[r²SCAN] WO3 (Aea2), temperature: 300: lattice thermal conductivity along c at 300 K by the Boltzmann equation in r2SCAN = 2.75 W/(m K)
[r²SCAN] ZnPdO2 (P42/mmc), temperature: 300: lattice thermal conductivity along c at 300 K by the Boltzmann equation in r2SCAN = 18.02 W/(m K)